First-principles data

vdW-DF3-opt2 run on CsKH2 in R3m finished: cell volume per atom = 25.9 Å³ per atom
PET-MAD-S 1.6+D3(BJ) (machine-learned potential) run on Ag1 Ca2 Sb1 in Fm3̄m (remark: without LO-TO splitting) finished: highest Γ-point phonon frequency = 179 1/cm
HSE06 run on Ag1 In3 in P4/mmm finished: ⟨v_F⟩ = 10.87 10⁵ m/s
rVV10 run on ordered HfSnSe₁.₅S₂.₅ in Cm finished: effective mass of electrons = 0.55 m_e